DFT results

- ZrF4 (bulk) (space group C2/c), etch reaction ZrF4(s) + 2 Hacac(g) → ZrF2(acac)2(g) + 2 HF(g): r2SCAN+rVV10 energy of the overall reaction per atom removed 2.16 eV
- AlF3 (bulk) (space group R-3c), etch reaction AlF3(s) + 2 HCl(g) → AlFCl2(g) + 2 HF(g): ωB97M-V//r2SCAN+rVV10 (remark: only r2SCAN+rVV10 has a lab check's verdict) energy of the overall reaction per atom removed 3.68 eV
- GaF3 (bulk) (space group R-3c), etch reaction GaF3(s) + 2 NH3(g) → GaF3(NH3)2(g): rev-vdW-DF2//r2SCAN+rVV10 (remark: only r2SCAN+rVV10 has a lab check's verdict) energy of the overall reaction per atom removed -0.20 eV
- amorphous Al2O3 surface with an F coverage of 7.2 nm⁻², reaction Al* + 3 F* + 3 HCl(g) → Al vacancy + AlCl3(g) + 3 HF(g) at a top Al atom (originally bonded to 2 O and 2 F), 1.11 nm² slab cell: RPBE//r2SCAN+rVV10 (remark: r2SCAN+rVV10 missed its lab check on which materials etch; one patch of a glass that a learned potential made; the surface is metastable, as it has a lower form) energy of the overall reaction per atom removed 2.37 eV